{"formula": "interface between Ir(111) and rutile-structured MgF₂(100)", "xc": "r²SCAN+rVV10", "remark": "this method failed a lab check: a work of adhesion's change between two substrates", "work of separation [J/m²]": 0.350, "work of adhesion (at most twice the metal's surface energy) [J/m²]": 0.350, "contact angle [degrees]": 152}
{"formula": "In0.1875Al0.125Ga0.6875As0.875P0.125/GaAs on GaAs(001)", "xc": "HSE06+SOC", "electron barrier from the first layer into the second [eV]": 0.00317, "hole barrier from the first layer into the second [eV]": -0.0528, "computed first layer's gap [eV]": 1.35, "computed second layer's gap [eV]": 1.30}
{"formula": "rocksaline MgMoN₂(101̄2) with a cubic Xe(110) overlayer", "xc": "r²SCAN+rVV10", "work of separation [J/m²]": 0.199, "shortest distance across [Å]": 3.53, "interface dipole [eV]": -0.417}
{"formula": "monoclinic TaON(111̄) with a cubic NaF(100) overlayer", "xc": "r²SCAN+rVV10", "work of separation [J/m²]": 0.677, "shortest distance across [Å]": 2.12, "interface dipole [eV]": -1.71}